Computed values

* Rb + Rh system (two neutral atoms in free space), lowest electronic state found, classical scattering by the repulsive part of the potential, by centre-of-mass energy: scalar-relativistic MP2 (remark: not checked against measurements; less sure, as one determinant describes the pair poorly; far from CCSD(T), as second order isn't enough) diffusion cross section at 100 eV 4.56 Å², diffusion cross section at 300 eV 3.00 Å², diffusion cross section at 1000 eV 1.70 Å², diffusion cross section at 3000 eV 0.885 Å²
* an isolated pair of neutral As and Hf atoms, lowest electronic state found, classical scattering by the repulsive part of the potential, by centre-of-mass energy: scalar-relativistic Hartree-Fock (remark: not checked against measurements) diffusion cross section at 100 eV 4.75 Å², diffusion cross section at 300 eV 2.99 Å², diffusion cross section at 1000 eV 1.68 Å², diffusion cross section at 3000 eV 0.942 Å²
* an isolated pair of neutral Cd and W atoms, lowest electronic state found, classical scattering by the repulsive part of the potential, by centre-of-mass energy: scalar-relativistic PBE0 (remark: not checked against measurements) diffusion cross section at 100 eV 5.39 Å², diffusion cross section at 300 eV 3.46 Å², diffusion cross section at 1000 eV 2.02 Å², diffusion cross section at 3000 eV 1.14 Å²
* Nb + Xe system (two neutral atoms in free space), lowest electronic state found, classical scattering by the repulsive part of the potential, by centre-of-mass energy: scalar-relativistic PBE0 (remark: not checked against measurements) diffusion cross section at 100 eV 5.88 Å², diffusion cross section at 300 eV 3.62 Å², diffusion cross section at 1000 eV 1.94 Å², diffusion cross section at 3000 eV 1.04 Å²
* an isolated pair of neutral Si and K atoms, lowest electronic state found, classical scattering by the repulsive part of the potential, by centre-of-mass energy: scalar-relativistic LDA (remark: not checked against measurements) diffusion cross section at 100 eV 3.35 Å², diffusion cross section at 300 eV 1.80 Å², diffusion cross section at 1000 eV 0.776 Å², diffusion cross section at 3000 eV 0.332 Å²
* S + Fe system (two neutral atoms in free space), lowest electronic state found, classical scattering by the repulsive part of the potential, by centre-of-mass energy: scalar-relativistic r2SCAN (remark: not checked against measurements) diffusion cross section at 100 eV 2.90 Å², diffusion cross section at 300 eV 1.77 Å², diffusion cross section at 1000 eV 0.901 Å², diffusion cross section at 3000 eV 0.419 Å²
* K + Zr system (two neutral atoms in free space), lowest electronic state found, classical scattering by the repulsive part of the potential, by centre-of-mass energy: scalar-relativistic PBE0 (remark: not checked against measurements) diffusion cross section at 100 eV 4.27 Å², diffusion cross section at 300 eV 2.52 Å², diffusion cross section at 1000 eV 1.27 Å², diffusion cross section at 3000 eV 0.606 Å²
* an isolated pair of neutral Zr and Ru atoms, lowest electronic state found, classical scattering by the repulsive part of the potential, by centre-of-mass energy: scalar-relativistic LDA (remark: not checked against measurements) diffusion cross section at 100 eV 4.29 Å², diffusion cross section at 300 eV 2.94 Å², diffusion cross section at 1000 eV 1.73 Å², diffusion cross section at 3000 eV 0.913 Å²
* an isolated pair of neutral Ba and Au atoms, lowest electronic state found, classical scattering by the repulsive part of the potential, by centre-of-mass energy: scalar-relativistic ωB97M-V (remark: not checked against measurements) diffusion cross section at 100 eV 5.83 Å², diffusion cross section at 300 eV 3.89 Å², diffusion cross section at 1000 eV 2.30 Å², diffusion cross section at 3000 eV 1.29 Å²
* an isolated pair of neutral Rb and Os atoms, lowest electronic state found, classical scattering by the repulsive part of the potential, by centre-of-mass energy: scalar-relativistic CCSD(T) (remark: not checked against measurements; less sure, as one determinant describes the pair poorly) diffusion cross section at 100 eV 5.01 Å², diffusion cross section at 300 eV 3.27 Å², diffusion cross section at 1000 eV 1.86 Å², diffusion cross section at 3000 eV 1.03 Å²
* I + Ba system (two neutral atoms in free space), lowest electronic state found, classical scattering by the repulsive part of the potential, by centre-of-mass energy: scalar-relativistic Hartree-Fock (remark: not checked against measurements) diffusion cross section at 100 eV 6.99 Å², diffusion cross section at 300 eV 4.17 Å², diffusion cross section at 1000 eV 2.23 Å², diffusion cross section at 3000 eV 1.16 Å²